First-principles data

compound & space group & method & volume per atom [Å³ per atom] \\
\hline
V2PdC & P63/mmc & DFT-r2SCAN & 12 \\